PBEsol gives Mn$_{6}$FeCo$_{5}$(001) (No. 71) (17.8-Å-thick slab) a work function of 4.82 eV.